Simulation summary

When MgFeF4 in Cmmm is calculated with PET-OMat-S (machine-learned potential), the average volume per atom is 12 Å3/atom.
When Hf2Zr2TiWN6 in #5 is calculated with SevenNet-0 (machine-learned potential), the average volume per atom is 11 Å3/atom.
We ran GGA-PBEsol on a sheet of WMoS3O (remark: doubtful) and found that its electron affinity is 4.4 eV.
When fcc copper is calculated with GGA-PBEsol, the lattice parameter a is 3.567 Å, the volumetric mass density is 9.299 g cm⁻³, the average nearest-neighbor distance is 2.522 Å and the mean interatomic distance between copper and its 12 nearest neighbouring atoms is 2.522 Å. Experiment gives Cu (Fm-3m) a = 3.62 Å (293 K) and a density of 8.933 g/cm³ (fcc, 293 K, X-ray).
When a (10-10)-oriented hcp silver surface (film 12.4 angstroms in thickness) is calculated with SCC-DFTB (tight binding), the surface energy is 1.1 J m-2. Measurements on Ag (Fm-3m) find a mean surface energy of 1.14 J/m².
When a (11-20)-oriented ferroelectric lithium tantalate surface (film 7.8 angstroms in thickness) is calculated with PBE0@PBE, the computed min. direct gap is 5.575 eV. Experiment gives bulk LiTaO3 (R3c) a smallest direct gap of 4.9 eV (298 K).
When the V_B[0] defect in diiron boride in #140 (B-rich case, periodic cell with 24 atoms) is calculated with GGA-PBEsol, the formation energy E_f is 1.9 eV.
We ran GGA-PBEsol on In8N2SbPAs4 in #1 and found that its electronic density of states near the Fermi level (within about 0.4 eV) is 0.168 states/eV per atom and its mixing enthalpy with respect to Cm In4NPAs2 and Cm In4NSbAs2 is 4.363 meV/atom.
We ran GGA-PBEsol on the H_i[0] defect in magnesium metavanadate in #12 (27-atom supercell, referenced to the pure elements) and found that its formation energy E_f is -0.1 eV.
When a sheet of ordered SnSe1.5S0.5 is calculated with GGA-PBE, the lattice parameter a is 7.651 Å and the separation of the outermost nuclei along the surface normal is 3.225 Å.
We ran rVV10 on a sheet of BiSbSe2Te in #160 (2L) and found that its average electron effective mass is 0.09 m₀.
When P substituting for Se in Mo2S2SeTe in P3m1 (1 in 4) is calculated with optB86b-vdW, the computed energy gap between occupied and unoccupied states is 0.000 eV.
We ran MACE-MPA-0 (machine-learned potential) on RuPd2NiGe2 in P-4m2 and found that its Voigt–Reuss–Hill shear modulus is 32.62 GPa, its modulus of elasticity (Hill average) is 91.17 GPa, its C11 is 164.2 GPa, its C12 is 144.9 GPa, its C13 is 122.4 GPa and its C33 is 236.9 GPa.
When a sheet of WMoSe2Te2 in Pmn21 (1 layer) is calculated with r²SCAN+rVV10 (remark: doubtful: it includes the strain energy of another functional's geometry), the formation enthalpy is -0.3 eV atom⁻¹.
When ordered In0.25Ga0.75As in #215 is calculated with GGA-PBEsol (remark: doubtful: the gap is so narrow that the bands may be inverted), the average electron effective mass is 0.02 m₀.
We ran PET-MAD-S 1.6+D3(BJ) (machine-learned potential) on the (11-20) surface of Cd2Zn3S5 in R3m (7.8 Å film) and found that its surface energy is 0.6 J m-2.
When the N_i[0] defect in Al6P5N in #157 (36-atom simulation cell) is calculated with r²SCAN, the maximum host-atom displacement Δr_max is 0.622 Å.
We ran GGA-PBE on ordered K0.75Na0.25CuMoN2 in #119 (remark: doubtful: the cell and its end members may not have kept one structure) and found that its mixing enthalpy with respect to P-4m2 KCuMoN2 and P-4m2 NaCuMoN2 is 4.658 meV/atom.
When the (001) surface of S in Cmmm (12.9 Å film) is calculated with r²SCAN, the work function is 4.7 eV. Experiment gives S (Fddd) a work function of 5.4 eV.
When the (010) surface of Cu2ClBr in Pmc21 (13.2 Å film) is calculated with GGA-PBE, the ionization energy is 4.6 eV.
When a sheet of Bi4Sb2Te9 in #12 (2L) is calculated with PBE+D3, the ionization energy is 4.9 eV.
We ran GGA-PBE on a (11-20)-oriented θ-tantalum nitride surface (film 5.9 angstroms in thickness) and found that its work function is 4.4 eV. As measured, TaN (phase not stated) has a work function of 4.3 eV (film, approximate, gate metal).
When a (0 0 1)-oriented lithium niobate surface in #15 (film 4.9 angstroms in thickness) is calculated with GGA-PBEsol, the ionization energy is 6.3 eV.
When AuCuSn2 in #164 is calculated with GGA-PBE (remark: doubtful: it includes the strain energy of another functional's geometry), the formation enthalpy is -0.1 eV atom⁻¹.